First-principles data

crystal & space group & case & functional & remark & result \\
\hline
Zn2Cu2SSe3 & Cmmm & - & DFT-r2SCAN & - & DOS near EF (about ±0.2 eV) 0.341 states/eV per atom \\
LuAgS2 & I41md & at 1.5 GPa & DFT-HSE06 & - & cell parameter a 5.325 Å; cell parameter along the c axis 11.78 Å; ρ_calc 6.899 g/cm³; ⟨dNN⟩ 2.660 Å; distance from lutetium to the closest atom in its first coordination shell 2.652 Å; distance from Lu to its farthest first-shell neighbor 2.701 Å \\
ScInGaAlAs4 & Pm & - & DFT-PBEsol & - & volume per atom 25 Å^3/atom \\
Ti4S6TeSe & P1 & on the lattice of Mo4S6TeSe & r2SCAN+D3(BJ) & - & DOS near EF (about ±0.4 eV) 0.465 states/eV per atom \\
Sn3S3Se2Te & P3m1 & - & DFT (LDA) & - & DOS near EF (about ±0.2 eV) 0.167 states/eV per atom \\
Cd2Y & Cmcm & - & rVV10 & - & DOS near EF (about ±0.2 eV) 0.586 states/eV per atom \\
YbRbSe2 & R-3m & - & CAM-B3LYP & 4f levels left out & computed band gap 5.7 eV \\
chrome carbide (Cr3C2) & Cmcm & +2.4% strain along the [010] axis, no transverse cell relaxation & HLE17 & - & DOS near EF (about ±0.2 eV) 0.873 states/eV per atom \\
Ta2P & Pnma & - & AM05 & - & DOS near EF (about ±0.4 eV) 0.553 states/eV per atom \\
PbSnCs2Se6 & P1 & +2% (001) biaxial strain & DFT-r2SCAN & - & harmonic mean of the directional hole effective masses 1.953 m_0 \\
GaNiZr4 & P4/mcc & under 9 GPa & DFT-PBEsol & - & DOS near EF (about ±0.4 eV) 1.125 states/eV per atom \\
SnCdTe2 & P4/mmm & - & DFT (LDA) & - & B0 58 GPa \\
Ti2CaBaO6 & Pmm2 & +1.2% (100) biaxial strain & MACE-MPA-0 (machine-learned potential) & - & strain energy Es 1.753 meV/atom; ⟨σ∥⟩ (tension positive) 1.754 GPa \\
K4Cd4As2BiSb & I4mm & - & DFT-r2SCAN & - & volume per atom 30 Å^3/atom \\
Al3InSb2As2 & R3m & -1.5% (0001) biaxial strain & DFT-HSE06 & - & cell parameter a 4.184 Å; cell parameter along the c axis 42.30 Å; ρ_calc 4.578 g/cm³; ⟨dNN⟩ 2.549 Å; distance from aluminum to the closest atom in its first coordination shell 2.464 Å; distance from Al to its farthest first-shell neighbor 2.665 Å \\
B4P2AsSb & P3m1 & - & DFT-r2SCAN & - & cell parameter a 3.368 Å; cell parameter along the c axis 11.19 Å; ρ_calc 4.561 g/cm³; ⟨dNN⟩ 2.025 Å \\
BiSnAu2 & P-3m1 & - & BEEF-vdW & - & volume per atom 26 Å^3/atom \\
Y2La4Ge3Se3 & C2/m & - & DFT-r2SCAN & - & ρ_calc 5.768 g/cm³; ⟨dNN⟩ 2.995 Å; cell parameter a 7.483 Å; unit-cell parameter b 12.93 Å; cell parameter along the c axis 7.511 Å; lattice angle β of the conventional cell 109.7 deg \\
PtSn3S6Se2 & C2 & - & DFT-PBEsol & - & volume per atom 23 Å^3/atom \\
Nb5TaC3S6 & Cm & - & optB86b-vdW & - & DOS near EF (about ±0.4 eV) 0.292 states/eV per atom \\
Al4CoTa2 & Cm & - & MS-PBEl & - & magnetic moment 0.2 μ_B/atom \\
Y2Sc3GaN6 & Pm & - & evGW@r2SCAN & - & computed smallest direct gap 1.235 eV \\
Ga4PBi3 & P-43m & - & DFT-r2SCAN & - & DOS near EF (about ±0.2 eV) 0.045 states/eV per atom \\
ZnMg2Se2Te & I-4m2 & +1.12% [100]/[001] shear strain & evGW@r2SCAN & - & computed band gap 3.5 eV \\